Relaxed structures from a DFT study of Bi on Ga's site in GaAlSb2 (P-4m2)

They can include metastable forms and reference structures, such as a clean host or a free molecule. Learned potentials proposed many of the starting structures, and made any amorphous part.

A periodic cell (Al12BiGa11Sb24, charge +2), relaxed in HSE06 with forces of up to 0.10 eV/Å left:
48
Lattice="-4.3383 -8.6766 -6.1288 4.3383 -8.6766 6.1288 -8.6766 4.3383 6.1288" pbc="T T T"
Al -6.566 -6.52 -3.02
Sb -2.184 -13.017 -1.523
Sb -6.503 -8.677 -1.509
Sb -2.171 -8.679 -1.504
Sb -6.483 -4.33 -1.537
Sb -2.18 -4.34 -1.526
Ga -4.338 -8.671 0.017
Ga -4.337 -4.359 0.014
Ga -8.604 -4.341 0.055
Sb -4.323 -10.847 1.517
Sb -0.017 -10.83 1.517
Sb -8.66 -6.523 1.523
Sb -4.337 -6.512 1.53
Sb -0.015 -6.524 1.52
Sb -8.662 -2.155 1.517
Sb -4.346 -2.188 1.522
Sb 0.008 -15.015 1.647
Sb 0.003 -2.348 1.656
Al -6.513 -10.777 3.014
Al -2.173 -10.839 3.07
Al -10.771 -6.494 3.11
Al -6.498 -6.496 3.065
Al -2.176 -6.502 3.063
Al -10.771 -2.189 3.108
Al -6.507 -2.173 3.068
Al -2.236 -2.158 3.111
Sb -6.303 -13.008 4.462
Sb 1.967 -8.68 4.454
Sb -6.502 -8.664 4.593
Sb -2.193 -8.67 4.585
Sb -6.511 -4.336 4.59
Sb -2.171 -4.346 4.598
Sb -6.498 -0.007 4.596
Ga -4.347 -8.673 6.126
Ga -8.672 -8.612 6.084
Ga -8.662 -4.337 6.121
Ga -4.349 -4.338 6.107
Ga -0.016 -4.326 6.127
Ga -8.673 -0.064 6.087
Ga -4.341 -0.001 6.129
Ga -0.079 -8.691 6.171
Sb -4.335 -6.5 7.628
Sb 0.009 -6.502 7.631
Sb -4.338 -2.178 7.628
Al -6.503 -6.573 9.137
Al -2.171 -6.568 9.146
Al -6.502 -2.105 9.138
Bi -4.341 -4.345 12.238

A periodic cell (Al12BiGa11Sb24, charge +1, net moment 1 μB), relaxed in HSE06:
48
Lattice="-4.3383 -8.6766 -6.1288 4.3383 -8.6766 6.1288 -8.6766 4.3383 6.1288" pbc="T T T"
Al -6.565 -6.496 -3.018
Sb -2.18 -13.034 -1.514
Sb -6.499 -8.675 -1.524
Sb -2.157 -8.671 -1.534
Sb -6.483 -4.322 -1.515
Sb -2.158 -4.318 -1.506
Ga -8.669 -8.68 -0.001
Ga -4.319 -8.662 -0.011
Bi -12.995 -4.341 -0.003
Ga -8.611 -4.33 0.047
Ga -4.323 -4.349 0.015
Sb -4.32 -10.829 1.496
Sb -0.018 -10.834 1.505
Sb -8.671 -6.518 1.524
Sb -4.338 -6.511 1.525
Sb -0.016 -6.524 1.507
Sb -4.345 -2.179 1.523
Sb -8.675 -2.148 1.524
Sb -0.001 -14.965 1.683
Sb -0.004 -2.393 1.685
Al -6.493 -10.788 3.007
Al -2.173 -10.845 3.062
Al -10.792 -6.518 3.112
Al -6.504 -6.504 3.063
Al -2.174 -6.505 3.061
Al -6.509 -2.17 3.066
Al -2.228 -2.18 3.115
Al -10.789 -2.149 3.114
Sb -6.263 -13.012 4.422
Sb 1.967 -8.685 4.441
Sb -6.52 -8.673 4.593
Sb -2.204 -8.677 4.583
Sb -2.194 -4.356 4.614
Sb -6.508 -4.338 4.589
Sb -6.494 -0.004 4.597
Ga -4.357 -8.674 6.117
Ga -0.064 -8.694 6.138
Ga -8.688 -8.628 6.101
Ga -8.665 -4.338 6.121
Ga -4.357 -4.349 6.133
Ga -0.021 -4.329 6.127
Ga -8.663 -0.051 6.103
Sb -4.343 -6.517 7.644
Sb 0.012 -6.517 7.62
Sb -4.34 -2.174 7.64
Al -6.52 -6.563 9.141
Al -2.156 -6.562 9.141
Al -6.519 -2.124 9.143

A periodic cell (Al12BiGa11Sb24), relaxed in HSE06:
48
Lattice="-4.3383 -8.6766 -6.1288 4.3383 -8.6766 6.1288 -8.6766 4.3383 6.1288" pbc="T T T"
Al -2.157 -10.883 -3.025
Al -6.586 -6.47 -3.021
Al -2.153 -6.445 -3.023
Sb -2.156 -8.661 -1.579
Sb -2.187 -13.045 -1.51
Sb -6.513 -8.669 -1.547
Sb -6.501 -4.313 -1.499
Sb -2.155 -4.301 -1.492
Ga -4.312 -8.651 -0.054
Ga -0.032 -12.981 -0.017
Bi -12.947 -4.34 0.018
Ga -8.641 -4.321 0.03
Ga -4.328 -4.34 0.01
Sb -4.327 -10.807 1.463
Sb -0.028 -10.832 1.486
Sb -8.7 -6.517 1.517
Sb -4.355 -6.512 1.509
Sb -0.026 -6.528 1.492
Sb -4.363 -2.171 1.516
Sb -8.707 -2.141 1.521
Sb -0.036 -14.923 1.707
Sb -0.041 -2.435 1.713
Al -2.187 -10.854 3.045
Al 2.132 -10.892 3.012
Al -6.487 -10.793 2.984
Al -2.188 -6.503 3.048
Al 2.134 -6.48 3.018
Al -6.526 -6.512 3.053
Al -6.531 -2.166 3.056
Al -2.249 -2.198 3.116
Sb -6.222 -13.012 4.349
Sb 2 -8.691 4.442
Sb -6.542 -8.683 4.584
Sb -2.206 -8.682 4.565
Sb -2.229 -4.365 4.623
Sb -6.517 -4.34 4.58
Sb -6.509 -0.001 4.591
Ga -4.365 -8.677 6.093
Ga -0.041 -8.699 6.096
Ga -8.681 -4.339 6.109
Ga -0.039 -4.331 6.121
Ga -8.669 -0.038 6.118
Ga -4.338 -0.006 6.118
Ga -4.377 -4.364 6.153
Sb -4.362 -6.541 7.648
Sb 0.002 -6.534 7.597
Sb -4.357 -2.172 7.641
Al -2.153 -6.561 9.124

A periodic cell (Al12BiGa11Sb24, charge -2), relaxed in HSE06 with forces of up to 0.10 eV/Å left:
48
Lattice="-4.3383 -8.6766 -6.1288 4.3383 -8.6766 6.1288 -8.6766 4.3383 6.1288" pbc="T T T"
Bi -4.918 -8.18 -5.302
Al -6.469 -6.765 -3.25
Al -2.127 -10.863 -2.995
Sb -2.149 -8.627 -1.557
Sb -6.585 -4.515 -1.591
Sb -2.13 -13.051 -1.516
Sb -6.547 -8.761 -1.508
Sb -2.08 -4.281 -1.449
Ga -8.764 -4.36 -0.096
Ga -4.378 -4.343 -0.089
Ga -4.333 -8.694 -0.033
Sb 0.025 -10.723 1.444
Sb -4.299 -10.869 1.478
Sb -8.696 -6.504 1.517
Sb -4.325 -6.497 1.47
Sb 0.041 -6.404 1.516
Sb -8.657 -2.202 1.469
Sb -4.318 -2.192 1.474
Sb 0.033 -2.223 1.653
Sb 0.088 -14.099 2.12
Al -2.125 -10.99 3.023
Al -2.162 -6.559 3.029
Al -6.49 -6.503 3.006
Al -6.482 -2.161 3.017
Al -6.44 -10.999 3.052
Al -2.179 -2.255 3.084
Al -10.728 -2.07 3.095
Sb -2.204 -8.773 4.511
Sb -6.433 -8.717 4.457
Sb 2.116 -8.729 4.557
Sb -2.197 -4.424 4.608
Sb -6.499 -4.332 4.559
Sb -6.457 0.013 4.559
Sb -6.69 -13.05 4.665
Ga -0.046 -8.714 6.036
Ga -8.558 -8.543 5.987
Ga -4.338 -8.699 6.087
Ga -4.36 -4.396 6.147
Ga 0.01 -4.379 6.117
Ga -8.659 -4.195 6.12
Ga -8.587 0.104 6.137
Ga -4.342 -0.046 6.187
Sb -0.027 -6.577 7.586
Sb -4.316 -6.565 7.661
Sb -4.323 -2.231 7.68
Al -6.509 -6.542 9.159
Al -2.114 -6.435 9.197
Al -6.49 -2.212 9.207

A periodic cell (Al12BiGa11Sb24, charge -4), relaxed in HSE06 with forces of up to 0.11 eV/Å left:
48
Lattice="-4.3383 -8.6766 -6.1288 4.3383 -8.6766 6.1288 -8.6766 4.3383 6.1288" pbc="T T T"
Bi -4.345 -9.472 -4.842
Al -2.39 -10.653 -3.257
Al -6.43 -6.423 -3.092
Al -2.211 -6.428 -3.119
Sb -2.135 -8.614 -1.591
Sb -2.168 -4.265 -1.621
Sb -2.096 -12.806 -1.541
Sb -6.522 -8.609 -1.538
Sb -6.506 -4.267 -1.525
Ga -4.298 -8.609 -0.06
Ga -8.765 -4.277 -0.111
Ga -4.294 -12.953 -0.029
Ga -4.292 -4.277 -0.023
Ga -8.648 -8.621 0.06
Sb 0.014 -15.185 1.441
Sb -0.01 -6.8 1.391
Sb 0.062 -10.924 1.55
Sb -4.333 -10.757 1.507
Sb -4.323 -6.451 1.5
Sb -8.749 -6.402 1.516
Sb -8.665 -2.129 1.499
Sb -4.246 -2.096 1.468
Sb 0.007 -3.708 2.053
Al -1.98 -2.033 2.916
Al -6.524 -6.466 3.022
Al -2.103 -6.372 3.018
Al -6.434 -2.141 2.998
Al -6.49 -10.859 3.07
Al -2.152 -10.772 3.051
Al 2.015 -6.378 3.115
Al 2.179 -10.627 3.161
Sb -6.416 0.047 4.5
Sb -6.498 -8.64 4.569
Sb -2.138 -8.574 4.57
Sb -6.46 -4.315 4.583
Sb -2.213 -4.207 4.622
Sb -6.708 -12.938 4.674
Sb 2.402 -8.475 4.687
Ga -8.656 -0.376 5.85
Ga 0.13 -8.597 6.01
Ga -8.686 -4.575 6.042
Ga -8.659 -8.685 6.148
Ga -4.317 -8.615 6.114
Ga -4.324 -4.297 6.229
Sb 0.041 -6.459 7.626
Sb -4.34 -6.485 7.723
Sb -4.413 -2.102 7.737
Al -2.106 -6.347 9.204

A periodic cell (Al12BiGa11Sb24, charge -3, net moment 1 μB), relaxed in HSE06 with forces of up to 0.15 eV/Å left:
48
Lattice="-4.3383 -8.6766 -6.1288 4.3383 -8.6766 6.1288 -8.6766 4.3383 6.1288" pbc="T T T"
Bi -4.421 -9.369 -4.934
Al -6.464 -6.41 -3.076
Sb -2.177 -8.645 -1.621
Sb -2.146 -4.273 -1.573
Sb -2.092 -12.865 -1.544
Sb -6.508 -8.603 -1.543
Sb -6.501 -4.255 -1.523
Ga -8.752 -4.272 -0.117
Ga -4.313 -12.964 -0.049
Ga -8.648 -8.646 0.033
Ga -4.309 -8.62 -0.044
Ga -4.297 -4.286 -0.016
Sb 0.011 -6.736 1.428
Sb 0.018 -15.128 1.518
Sb 0.057 -10.908 1.525
Sb -4.316 -10.778 1.492
Sb -4.321 -6.457 1.504
Sb -8.705 -6.421 1.475
Sb -8.669 -2.135 1.499
Sb -4.286 -2.101 1.466
Sb -0.009 -3.609 2.135
Al -10.986 -6.384 2.851
Al -2.044 -2.014 2.912
Al -2.143 -10.774 3.041
Al -6.516 -6.466 3.028
Al -2.116 -6.38 3.037
Al -10.857 -2.085 3.039
Al -6.456 -2.14 3.008
Al -6.47 -10.858 3.051
Al 2.177 -10.682 3.147
Al 2.095 -6.443 3.121
Sb -6.406 0.063 4.489
Sb -6.487 -8.648 4.559
Sb -2.148 -8.582 4.566
Sb -6.476 -4.311 4.583
Sb -2.244 -4.207 4.622
Sb -6.677 -12.93 4.654
Sb 2.373 -8.554 4.71
Ga -8.607 -0.259 5.908
Ga 0.089 -8.611 6.021
Ga -8.701 -4.525 6.042
Ga -8.645 -8.695 6.125
Ga -4.32 -8.623 6.116
Ga -4.345 -4.324 6.224
Sb 0.037 -6.464 7.613
Sb -4.338 -6.499 7.724
Sb -4.383 -2.119 7.711
Al -2.101 -6.338 9.19

A periodic cell (Al12BiGa11Sb24, charge -1, net moment 1 μB), relaxed in HSE06 with forces of up to 0.13 eV/Å left:
48
Lattice="-4.3383 -8.6766 -6.1288 4.3383 -8.6766 6.1288 -8.6766 4.3383 6.1288" pbc="T T T"
Bi -4.703 -8.266 -5.575
Al -6.517 -6.606 -3.131
Sb -6.493 -8.738 -1.56
Sb -2.165 -13.064 -1.526
Sb -2.139 -8.665 -1.534
Sb -6.595 -4.425 -1.529
Sb -2.094 -4.298 -1.46
Ga -4.366 -4.352 -0.062
Ga -8.651 -8.691 0.002
Ga -4.323 -8.697 -0.021
Ga -8.745 -4.331 -0.009
Sb 0.009 -10.76 1.45
Sb -4.324 -10.871 1.497
Sb -8.678 -6.514 1.522
Sb -4.332 -6.509 1.484
Sb 0.017 -6.429 1.509
Sb -8.67 -2.165 1.511
Sb -4.322 -2.193 1.48
Sb 0.043 -2.254 1.634
Sb 0.054 -14.241 2.095
Al -2.144 -10.947 3.032
Al -6.49 -6.508 3.032
Al -2.168 -6.547 3.036
Al -6.48 -2.171 3.03
Al -6.475 -10.936 3.059
Al -10.797 -6.538 3.126
Al -2.177 -2.248 3.064
Al -10.743 -2.115 3.137
Sb -6.466 -8.705 4.517
Sb -2.204 -8.746 4.53
Sb 2.07 -8.735 4.484
Sb -6.602 -13.042 4.64
Sb -2.196 -4.404 4.602
Sb -6.496 -4.334 4.573
Sb -6.467 -0.003 4.568
Ga -0.04 -8.716 6.049
Ga -8.628 -8.567 6.008
Ga -4.339 -8.685 6.102
Ga -4.352 -4.369 6.142
Ga -0.008 -4.37 6.121
Ga -8.649 -4.23 6.134
Ga -8.603 0.07 6.128
Sb -0.005 -6.569 7.594
Sb -4.315 -6.543 7.653
Sb -4.32 -2.19 7.65
Al -6.515 -6.573 9.136
Al -2.127 -6.482 9.195
Al -6.502 -2.195 9.167

A periodic cell (Al12BiGa11Sb24, charge +2), relaxed in DD-RSH-CAM with forces of up to 0.13 eV/Å left:
48
Lattice="-4.3383 -8.6766 -6.1288 4.3383 -8.6766 6.1288 -8.6766 4.3383 6.1288" pbc="T T T"
Al -6.566 -6.522 -3.022
Sb -2.185 -13.016 -1.529
Sb -6.502 -8.676 -1.514
Sb -2.171 -8.68 -1.508
Sb -6.484 -4.331 -1.544
Sb -2.181 -4.341 -1.535
Ga -4.338 -8.672 0.018
Ga -4.338 -4.36 0.013
Ga -8.606 -4.341 0.055
Sb -4.324 -10.848 1.525
Sb -0.017 -10.832 1.525
Sb -8.661 -6.524 1.528
Sb -4.337 -6.512 1.537
Sb -0.015 -6.521 1.526
Sb -8.661 -2.155 1.522
Sb -4.348 -2.189 1.527
Sb 0.007 -15.023 1.649
Sb 0.002 -2.341 1.661
Al -6.515 -10.777 3.016
Al -2.173 -10.838 3.07
Al -10.772 -6.492 3.108
Al -6.499 -6.496 3.064
Al -2.176 -6.502 3.063
Al -10.772 -2.192 3.106
Al -6.507 -2.172 3.069
Al -2.236 -2.155 3.108
Sb -6.308 -13.008 4.458
Sb 1.974 -8.679 4.451
Sb -6.501 -8.663 4.587
Sb -2.19 -8.669 4.58
Sb -6.511 -4.336 4.583
Sb -2.169 -4.344 4.589
Sb -6.497 -0.006 4.591
Ga -4.346 -8.672 6.126
Ga -8.672 -8.616 6.083
Ga -8.661 -4.337 6.123
Ga -4.349 -4.338 6.104
Ga -0.016 -4.325 6.127
Ga -8.674 -0.059 6.087
Ga -4.341 -0.003 6.129
Ga -0.074 -8.691 6.172
Sb -4.335 -6.498 7.634
Sb 0.008 -6.501 7.638
Sb -4.338 -2.18 7.633
Al -6.502 -6.571 9.139
Al -2.173 -6.567 9.148
Al -6.501 -2.106 9.139
Bi -4.339 -4.346 12.237

A periodic cell (Al12BiGa11Sb24, charge +1, net moment 1 μB), relaxed in DD-RSH-CAM with forces of up to 0.11 eV/Å left:
48
Lattice="-4.3383 -8.6766 -6.1288 4.3383 -8.6766 6.1288 -8.6766 4.3383 6.1288" pbc="T T T"
Al -6.566 -6.498 -3.019
Sb -2.182 -13.033 -1.521
Sb -6.498 -8.675 -1.53
Sb -2.155 -8.671 -1.539
Sb -6.486 -4.323 -1.521
Sb -2.16 -4.319 -1.513
Ga -8.668 -8.681 -0.001
Ga -4.318 -8.662 -0.011
Ga -4.324 -4.351 0.015
Bi -12.99 -4.342 -0.003
Ga -8.616 -4.33 0.048
Sb -4.321 -10.829 1.504
Sb -0.018 -10.837 1.511
Sb -8.671 -6.52 1.529
Sb -4.338 -6.512 1.532
Sb -0.016 -6.521 1.513
Sb -4.346 -2.18 1.528
Sb -8.675 -2.147 1.53
Sb -0.003 -14.974 1.685
Sb -0.006 -2.385 1.69
Al -6.496 -10.787 3.008
Al -2.174 -10.846 3.063
Al -10.793 -6.516 3.11
Al -6.505 -6.504 3.063
Al -2.174 -6.504 3.061
Al -10.79 -2.151 3.111
Al -6.509 -2.169 3.066
Al -2.23 -2.177 3.113
Sb -6.268 -13.011 4.417
Sb 1.977 -8.684 4.44
Sb -6.519 -8.672 4.587
Sb -2.2 -8.676 4.577
Sb -2.193 -4.354 4.607
Sb -6.508 -4.338 4.583
Sb -6.493 -0.003 4.591
Ga -4.356 -8.673 6.116
Ga -0.059 -8.695 6.139
Ga -8.688 -8.633 6.1
Ga -8.663 -4.339 6.123
Ga -4.357 -4.349 6.132
Ga -0.022 -4.329 6.128
Ga -8.663 -0.046 6.102
Sb -4.343 -6.517 7.65
Sb 0.011 -6.516 7.626
Sb -4.341 -2.175 7.646
Al -6.519 -6.562 9.142
Al -2.158 -6.562 9.142
Al -6.518 -2.124 9.144

A periodic cell (Al12BiGa11Sb24), relaxed in DD-RSH-CAM:
48
Lattice="-4.3383 -8.6766 -6.1288 4.3383 -8.6766 6.1288 -8.6766 4.3383 6.1288" pbc="T T T"
Al -2.158 -10.881 -3.026
Al -6.59 -6.472 -3.02
Al -2.155 -6.445 -3.025
Sb -6.512 -8.669 -1.552
Sb -2.152 -8.66 -1.587
Sb -2.19 -13.045 -1.516
Sb -6.504 -4.314 -1.503
Sb -2.156 -4.301 -1.497
Ga -4.309 -8.651 -0.056
Ga -0.032 -12.987 -0.02
Bi -12.936 -4.342 0.02
Ga -8.647 -4.321 0.032
Ga -4.329 -4.342 0.011
Sb -4.328 -10.805 1.47
Sb -0.028 -10.836 1.491
Sb -8.701 -6.518 1.522
Sb -4.356 -6.514 1.516
Sb -0.026 -6.524 1.496
Sb -4.366 -2.171 1.52
Sb -8.707 -2.139 1.527
Sb -0.04 -14.932 1.711
Sb -0.045 -2.428 1.719
Al -2.187 -10.856 3.045
Al 2.133 -10.892 3.013
Al -6.491 -10.79 2.984
Al -2.188 -6.501 3.047
Al 2.135 -6.48 3.019
Al -6.527 -6.511 3.052
Al -6.532 -2.167 3.056
Al -2.254 -2.195 3.116
Sb -6.225 -13.011 4.339
Sb 2.016 -8.69 4.442
Sb -6.542 -8.681 4.578
Sb -2.202 -8.682 4.557
Sb -2.229 -4.363 4.616
Sb -6.514 -4.34 4.574
Sb -6.507 -0.001 4.585
Ga -4.363 -8.677 6.09
Ga -0.035 -8.699 6.096
Ga -8.678 -4.339 6.11
Ga -0.04 -4.33 6.123
Ga -8.668 -0.032 6.116
Ga -4.337 -0.007 6.118
Ga -4.376 -4.364 6.155
Sb 0 -6.534 7.603
Sb -4.359 -2.172 7.647
Sb -4.363 -6.543 7.654
Al -2.157 -6.562 9.124

A periodic cell (Al12BiGa11Sb24, charge -2), relaxed in DD-RSH-CAM with forces of up to 0.13 eV/Å left:
48
Lattice="-4.3383 -8.6766 -6.1288 4.3383 -8.6766 6.1288 -8.6766 4.3383 6.1288" pbc="T T T"
Bi -4.906 -8.167 -5.308
Al -6.468 -6.767 -3.251
Al -2.127 -10.863 -2.995
Sb -2.151 -8.628 -1.563
Sb -6.593 -4.523 -1.597
Sb -2.131 -13.054 -1.521
Sb -6.548 -8.763 -1.515
Sb -2.081 -4.283 -1.452
Ga -8.78 -4.36 -0.101
Ga -4.383 -4.342 -0.092
Ga -4.334 -8.692 -0.032
Sb 0.025 -10.725 1.45
Sb -4.301 -10.867 1.485
Sb -8.698 -6.501 1.52
Sb -4.324 -6.494 1.475
Sb 0.042 -6.397 1.523
Sb -8.655 -2.204 1.472
Sb -4.317 -2.192 1.479
Sb 0.035 -2.207 1.65
Sb 0.088 -14.094 2.128
Al -2.125 -10.997 3.023
Al -2.161 -6.561 3.03
Al -6.491 -6.503 3.003
Al -6.481 -2.162 3.016
Al -6.441 -11.009 3.057
Al -2.177 -2.255 3.081
Al -10.726 -2.074 3.092
Sb -6.428 -8.721 4.444
Sb -2.201 -8.778 4.504
Sb -6.452 0.015 4.549
Sb 2.135 -8.733 4.556
Sb -2.197 -4.425 4.603
Sb -6.5 -4.334 4.553
Sb -6.727 -13.049 4.68
Ga -0.038 -8.713 6.035
Ga -8.554 -8.546 5.98
Ga -4.336 -8.698 6.087
Ga -4.361 -4.397 6.149
Ga 0.009 -4.38 6.12
Ga -8.659 -4.192 6.121
Ga -8.581 0.112 6.133
Ga -4.342 -0.046 6.19
Sb -0.031 -6.579 7.596
Sb -4.313 -6.565 7.67
Sb -4.322 -2.233 7.689
Al -6.506 -6.544 9.159
Al -2.117 -6.426 9.206
Al -6.487 -2.215 9.209

A periodic cell (Al12BiGa11Sb24, charge -4), relaxed in DD-RSH-CAM with forces of up to 0.14 eV/Å left:
48
Lattice="-4.3383 -8.6766 -6.1288 4.3383 -8.6766 6.1288 -8.6766 4.3383 6.1288" pbc="T T T"
Bi -4.346 -9.477 -4.864
Al -2.393 -10.651 -3.262
Al -6.428 -6.423 -3.095
Al -2.214 -6.424 -3.125
Sb -2.136 -8.609 -1.603
Sb -2.171 -4.258 -1.629
Sb -2.094 -12.798 -1.548
Sb -6.52 -8.611 -1.547
Sb -6.509 -4.268 -1.529
Ga -4.297 -8.612 -0.059
Ga -8.779 -4.276 -0.118
Ga -4.294 -12.954 -0.031
Ga -4.292 -4.278 -0.02
Ga -8.644 -8.623 0.065
Sb 0.013 -15.201 1.431
Sb -0.009 -6.804 1.398
Sb -4.337 -10.759 1.515
Sb -4.323 -6.454 1.509
Sb -8.751 -6.397 1.519
Sb -8.665 -2.132 1.504
Sb -4.246 -2.091 1.472
Sb 0.066 -10.929 1.562
Sb 0.006 -3.715 2.058
Al -1.98 -2.034 2.912
Al -6.527 -6.465 3.022
Al -2.102 -6.37 3.02
Al -6.433 -2.138 2.999
Al -6.494 -10.867 3.075
Al -2.154 -10.771 3.052
Al 2.012 -6.377 3.127
Al 2.182 -10.613 3.171
Sb -6.408 0.056 4.493
Sb -6.494 -8.643 4.559
Sb -2.133 -8.572 4.566
Sb -6.457 -4.312 4.578
Sb -2.215 -4.203 4.616
Sb -6.744 -12.938 4.685
Sb 2.438 -8.466 4.7
Ga -8.653 -0.381 5.84
Ga 0.144 -8.595 6.003
Ga -8.687 -4.583 6.037
Ga -8.654 -8.689 6.144
Ga -4.314 -8.617 6.115
Ga -4.325 -4.298 6.235
Sb 0.04 -6.46 7.63
Sb -4.341 -6.488 7.733
Sb -4.419 -2.104 7.75
Al -2.107 -6.337 9.207

A periodic cell (Al12BiGa11Sb24, charge -3, net moment 1 μB), relaxed in DD-RSH-CAM with forces of up to 0.17 eV/Å left:
48
Lattice="-4.3383 -8.6766 -6.1288 4.3383 -8.6766 6.1288 -8.6766 4.3383 6.1288" pbc="T T T"
Bi -4.419 -9.379 -4.953
Al -6.463 -6.41 -3.079
Sb -2.092 -12.857 -1.552
Sb -6.507 -8.603 -1.551
Sb -2.178 -8.641 -1.631
Sb -2.148 -4.268 -1.58
Sb -6.504 -4.255 -1.528
Ga -4.313 -12.964 -0.051
Ga -8.765 -4.272 -0.123
Ga -8.646 -8.648 0.037
Ga -4.307 -8.622 -0.043
Ga -4.298 -4.288 -0.013
Sb 0.013 -6.738 1.436
Sb 0.016 -15.146 1.508
Sb 0.061 -10.913 1.536
Sb -4.32 -10.78 1.501
Sb -4.321 -6.46 1.513
Sb -8.706 -6.417 1.478
Sb -8.669 -2.139 1.504
Sb -4.287 -2.098 1.47
Sb -0.01 -3.617 2.141
Al -10.989 -6.38 2.845
Al -2.043 -2.013 2.908
Al -2.144 -10.773 3.041
Al -6.518 -6.465 3.028
Al -2.114 -6.377 3.039
Al -10.859 -2.083 3.034
Al -6.455 -2.137 3.009
Al -6.474 -10.865 3.056
Al 2.094 -6.442 3.129
Al 2.18 -10.672 3.155
Sb -6.483 -8.65 4.549
Sb -6.399 0.071 4.48
Sb -2.145 -8.579 4.56
Sb -6.474 -4.308 4.578
Sb -2.247 -4.203 4.616
Sb -6.712 -12.93 4.667
Sb 2.402 -8.547 4.72
Ga -8.603 -0.261 5.9
Ga 0.1 -8.61 6.017
Ga -8.703 -4.531 6.039
Ga -8.641 -8.7 6.121
Ga -4.318 -8.624 6.117
Ga -4.347 -4.326 6.23
Sb 0.036 -6.464 7.618
Sb -4.339 -6.503 7.734
Sb -4.386 -2.121 7.723
Al -2.102 -6.328 9.193

A periodic cell (Al12BiGa11Sb24, charge -1, net moment 1 μB), relaxed in DD-RSH-CAM with forces of up to 0.15 eV/Å left:
48
Lattice="-4.3383 -8.6766 -6.1288 4.3383 -8.6766 6.1288 -8.6766 4.3383 6.1288" pbc="T T T"
Bi -4.69 -8.248 -5.576
Al -6.518 -6.614 -3.135
Sb -6.493 -8.742 -1.568
Sb -2.168 -13.066 -1.532
Sb -2.139 -8.668 -1.539
Sb -6.601 -4.433 -1.537
Sb -2.095 -4.301 -1.465
Ga -4.37 -4.352 -0.065
Ga -8.649 -8.691 0.003
Ga -4.324 -8.696 -0.02
Ga -8.755 -4.331 -0.011
Sb -4.326 -10.871 1.505
Sb 0.009 -10.763 1.455
Sb -8.68 -6.513 1.527
Sb -4.331 -6.506 1.49
Sb 0.017 -6.422 1.515
Sb -8.668 -2.166 1.515
Sb -4.322 -2.193 1.484
Sb 0.043 -2.236 1.631
Sb 0.053 -14.234 2.106
Al -2.143 -10.952 3.032
Al -6.49 -6.508 3.03
Al -2.168 -6.549 3.037
Al -6.479 -2.172 3.03
Al -6.477 -10.942 3.063
Al -10.798 -6.538 3.125
Al -2.176 -2.25 3.06
Al -10.742 -2.12 3.135
Sb -2.201 -8.751 4.523
Sb -6.461 -8.707 4.506
Sb 2.087 -8.738 4.485
Sb -6.627 -13.043 4.648
Sb -2.196 -4.405 4.596
Sb -6.497 -4.336 4.566
Sb -6.463 -0.003 4.56
Ga -0.033 -8.716 6.048
Ga -8.625 -8.572 6.002
Ga -4.337 -8.683 6.102
Ga -4.352 -4.368 6.143
Ga -0.009 -4.37 6.123
Ga -8.649 -4.227 6.135
Ga -8.6 0.079 6.125
Sb -0.009 -6.57 7.602
Sb -4.315 -6.541 7.661
Sb -4.32 -2.189 7.658
Al -6.513 -6.575 9.137
Al -2.131 -6.479 9.2
Al -6.501 -2.199 9.168
